DFT results

Si2Cl6 adsorption on Si(100)-2×1 with a single F on each atom of every dimer, intact molecule, surface coverage 0.85 nm^-2 / r²SCAN+rVV10 / surface preparation energy (distortion to the adsorption geometry) 0.03 eV / ΔE_def of the adsorbate 0.09 eV / interaction energy of the deformed adsorbate and surface -0.63 eV / nonlocal vdW term of the adsorption energy -0.43 eV
low-density amorphous structure of InGaZnO4 at 5.53 grams per cubic centimetre, In atom (bonded to 5 O; 3.28 Å from the defect) at an O vacancy holding one H (charge -1; as H on metal; the missing O was bonded to 2 In and 1 Zn; nearest metals Zn at 1.7 Å, In at 1.7 Å, In at 2.3 Å, Zn at 3.2 Å and In at 3.3 Å) / r²SCAN (remark: not checked against measurements; a learned potential made the glass; metals trap two of the electrons, and in HSE06 such forms are almost never as stable as charge +1; without the cell's charged background, about 0.2 eV higher per unit of positive charge; with the core hole its sign may differ) / In 1s XPS binding energy shift (initial-state approximation) referenced to the mean of all In sites in the defect-free film -0.10 eV / In 1s binding energy shift in the initial-state approximation, relative to the same atom without the defect -0.01 eV
Ru (0001), bare, reaction RuCp2 → C10H9Ru* + H* (by C-H scission; RuCp2 = bis(cyclopentadienyl)ruthenium) at a full inhibitor layer of acetylacetone (enol) (bound by Hacac → C5H7O2* + ½ H2; 2.5 per nm²), less one molecule per cell,, 1.57 nm² periodic slab, gas held at 10 Pa / transition-state theory on r²SCAN+rVV10 (remark: not checked against measurements; assumes that the H is carried off; with estimated vibrations) / lg(r_net / s⁻¹) per site, competing pathways excluded, T = 150 °C 4.2 / lg(r_net / s⁻¹) per site, competing pathways excluded, T = 250 °C 4.2 / lg(r_net / s⁻¹) per site, competing pathways excluded, T = 350 °C 4.1
NH2 on fluorinated m-HfO2(-111), surface F density 18.3 × 10¹⁴ cm⁻², intact molecule, surface coverage 0.76 nm^-2 / rev-vdW-DF2//r²SCAN+rVV10 (remark: not checked against measurements; the surface is metastable, as it has a lower form; a bond of the surface opens) / adsorption energy, defined as E(adsorbate/surface) − E(surface) − E(free adsorbate) -1.04 eV
amorphous phase of SiO2, reaction Si-O + HBr → Si-Br + H-O of one molecule with one Si-O bond, one 1.6 Å bond taken as typical, in a 165° Si–O–Si linkage with 4 O on the attacked Si and 2 Si on the leaving-group O, once the product has formed / r²SCAN+rVV10 (remark: a learned potential made the glass; the attacked bond doesn't fully break) / Bader charge on the attacked Si atom 3.16 e / Bader charge on the leaving O atom -1.55 e / q_Bader(Br of the molecule) -0.69 e / net atomic charge of the transferred H from Bader analysis 0.69 e
beta-Si3N4, O_{i}–O_{i} pair, most stable geometry for each charge state / r²SCAN (remark: not checked against measurements) / algebraically smallest eigenvalue of Pij, the elastic dipole tensor, in the 0 charge state (positive if the crystal expands) 12.2 eV / intermediate eigenvalue of the elastic dipole tensor in charge state 0 (positive for lattice expansion) 21.4 eV / maximum eigenvalue of the elastic dipole tensor Pij for q = 0 (positive = expansive) 27.4 eV
cubic Sc2O3, V_{O}, most stable geometry for each charge state / r²SCAN (remark: not checked against measurements) / relaxation volume ΔV_rel of the +1 charge state, Fermi energy at the valence band edge 0.7 Å^3 / defect relaxation volume in charge state +1 at EF = E_CBM 2.0 Å^3
an adlayer of atomic N on Cu(111), 0.9 nm² cell / optB88-vdW//rev-vdW-DF2 (remark: the surface itself rearranges; at best metastable in rev-vdW-DF2; may be far too high, as forms that rebuild the surface were set aside) / average formation energy per adsorbate at a coverage of 8.9 nm⁻², relative to gas-phase N2 1.19 eV / average formation energy per adsorbate at a coverage of 11.1 nm⁻², relative to gas-phase N2 1.46 eV
CH3OH* + I* -> CH3O* + HI* on Mo (110) / harmonic transition-state theory on rev-vdW-DF2 (remark: this method missed its lab check on barriers) / log10 of the forward rate constant in site⁻¹ s⁻¹ at 200 °C and unit coverages 0.5 / log10 of the forward rate constant in site⁻¹ s⁻¹ at 300 °C and unit coverages 2.6 / log10 of the forward rate constant in site⁻¹ s⁻¹ at 400 °C and unit coverages 4.0 / log10 of the reverse rate constant in s⁻¹ at 300 °C, per site at unit coverages 9.6
bimolecular gas-phase addition step SiH4 + MoO2F2 → Mo(SiH3O)(OH)F2 / transition-state theory with Eckart tunneling on CCSD(T)//ωB97X-D3(BJ) (remark: not checked against measurements; needs a change of spin, so may be far slower; may be far slower at low pressure; a path in another spin may be far faster; its basis overbinds saddles with such heavy atoms, so the barrier is probably too low) / log₁₀ k∞ at 100 °C (singlet PES, k∞ in cm³ molec⁻¹ s⁻¹) -35.9 / log₁₀ k∞ at 200 °C (singlet PES, k∞ in cm³ molec⁻¹ s⁻¹) -31.3 / log₁₀ k∞ at 300 °C (singlet PES, k∞ in cm³ molec⁻¹ s⁻¹) -28.1 / log₁₀ k∞ at 400 °C (singlet PES, k∞ in cm³ molec⁻¹ s⁻¹) -25.9
beta-Ga2O3 (C2/m), vacancy of Ga, on the Ga site with 4 O neighbours at a mean 1.84 Å, net spin 1 μB at charge -2 and 0 μB at charge -3, in a metastable form at charge -3 / DD-r²SCAN (remark: one charge is never the lowest (negative U); an unsure charge correction; the host also self-traps holes; such values missed their lab check) / vertical emission energy for radiative capture of a hole by the defect in charge state -3 1.87 eV / vertical excitation energy from the VBM to the defect level, initial charge state -2 4.59 eV
protonolysis channel of the gas-phase WCl5 + HN(CH3)2 reaction leading to W(N(CH3)2)Cl4 + HCl / ωB97X-D3(BJ) / new W–N bond length in the first product 1.86 Å / MBO of the newly formed W–N bond in product 1 1.46 / net atomic charge of W in the first product by Hirshfeld partitioning 0.56 e / length of the newly formed H–Cl bond in the second product 1.28 Å / Mayer bond order (MBO) of the newly formed H–Cl bond in the second product 0.99
Sc(acac)3 adsorbed on Sc/Si-terminated ScSi(010) (axes c < a < b), acac: acetylacetonate / RPBE//rev-vdW-DF2 (remark: the same calculation in rev-vdW-DF2 missed its lab check on binding energies; the program warned about an electronic state) / adsorption free energy in the harmonic approximation at 200 °C and 10 Pa -0.50 eV / adsorption free energy in the harmonic approximation at 300 °C and 10 Pa -0.12 eV / adsorption free energy in the harmonic approximation at 400 °C and 10 Pa 0.25 eV
polar orthorhombic (Pca21) ZrO2 with N on 3.12% of the anion sites and compensating vacancies on 1.56% of the O sites, (111) film at -2% biaxial strain, Zr32O61N2 cell, single domain, axis 1 the long one and 3 along the polarization as counted from fluorite / r²SCAN+rVV10 (remark: not checked against measurements) / elastic tensor component C44 84 GPa / elastic tensor component C55 86 GPa / elastic tensor component C66 121 GPa
bare Rh(111), Zn atom (in CH3Zn; bonded to C, and to 3 Rh of the surface) of reacted ZnMe2 (split into CH3Zn (on Rh) and CH3 (on Rh)), coverage 1.01 per nm² / PBEsol ΔSCF on r²SCAN+rVV10 geometries (remark: not checked against measurements; other products may be lower) / core-level Zn 2p3/2 binding-energy shift (relative to Zn bonded to 2 C in gaseous ZnMe2, after adding the adsorbate-free surface's work function) -2.62 eV
HCOOH on θ = 0.5 ML O (threefold hollows, 2×1) on W(110), intact molecule, surface coverage 0.88 nm^-2 / rev-vdW-DF2 (remark: at best metastable, as a reacted form is lower in r2SCAN+rVV10) / minimum C-W distance between adsorbate C and surface W 2.18 Å
zinc-blende AlAs, O_{As}, most stable geometry for each charge state / HSE06 (remark: not checked against measurements) / thermodynamic transition level ε(0/-1) relative to the valence band maximum at a hydrostatic volumetric strain of +1.5% 1.438 eV
gas-phase insertion MoH2Cp2 + SiF2 → MoH(SiHF2)Cp2 / PW6B95-D3(BJ)//ωB97X-D3(BJ) (remark: the same calculation in ωB97M-V missed its lab check on activation energies; part of the path wasn't followed, so the barrier may be higher) / Δ‡H at 298 K referenced to the separated reactants (singlet reaction path) 13.0 kJ/mol
Si dangling bond (backed by two Ge and one O) with added S near the interface of HfO2/SiO2 on Si0.75Ge0.25(001) strained to Si, d = 0.4 Å from interface 4 into Si0.75Ge0.25, lower Si0.75Ge0.25(001)/SiO2 interface / HISS (remark: one site in one model; a lower structure may be missing; the same calculation in HSE06 missed its lab check) / trap energy ET − EV for the 0/-1 transition, with respect to the Si0.75Ge0.25 valence band 0.06 eV